GaLiO2 (I-42d, #122)
functional: HSE06
computed band gap: 5.11 eV
experiment: GaLiO2 (Pna21): band gap 5.2 eV